Computed values

At the harmonic transition-state theory on r2SCAN+rVV10//rev-vdW-DF2 level, cyclo[C(CHCH2)CHCHCHCHCH]* → cyclo[C(CHCH)CHCHCHCHCH]* + H* on Ru(10-15) (remark: the same calculation in rev-vdW-DF2 missed its lab check on barriers) shows a log10 k_fwd (s⁻¹) at 200 °C of 8.2, a log10 k_fwd (s⁻¹) at 300 °C of 9.0, a log10 k_fwd (s⁻¹) at 400 °C of 9.5, a log10 of the reverse reaction rate per site in s⁻¹ at unit coverages and 300 °C of 6.3 and a log10 of the reaction probability per gas-surface collision at 300 °C of 0.0.
At the harmonic transition-state theory on RPBE//rev-vdW-DF2 level, the reaction Mo(CO)6* → Mo(CO)5* + CO* on Mo(110) precovered with 9.1 CO per nm² (1.75 nm² cell) (remark: may be too fast, as any rise to the separated fragments isn't counted; the reactant is unbound in this method, so this means little) shows a log10 k_fwd (s⁻¹) at 200 °C of 8.1, a log10 k_fwd (s⁻¹) at 300 °C of 9.0 and a log10 k_fwd (s⁻¹) at 400 °C of 9.7.
According to harmonic transition-state theory on r2SCAN+rVV10//rev-vdW-DF2, the reaction Rh(Me-amd)(CO)2* → Rh(CH3NC(CH3)NCH2)(CO)2* + H* on Rh(111) (Me-amd: N,N'-dimethylacetamidinate) (remark: the same calculation in rev-vdW-DF2 missed its lab check on barriers; the slab's lower magnetic state isn't used) has a log10 k_fwd (s⁻¹) at 200 °C of 6.7, a log10 k_fwd (s⁻¹) at 300 °C of 8.0, a log10 k_fwd (s⁻¹) at 400 °C of 8.9 and a log10 of the reaction probability per gas-surface collision at 300 °C of 0.0.
According to harmonic transition-state theory on rev-vdW-DF2, cyclo[CH(O)CH2CH2CHCHCH2CH2CH]* → cyclo[CCH2CH2CHCH(O)CH2CH2CH]* + H* on Ir(211) (remark: this method missed its lab check on barriers) has a log10 k_fwd (s⁻¹) at 200 °C of 12.9, a log10 k_fwd (s⁻¹) at 300 °C of 13.0, a log10 k_fwd (s⁻¹) at 400 °C of 13.0 and a log10 of the reverse reaction rate per site in s⁻¹ at unit coverages and 300 °C of 6.2.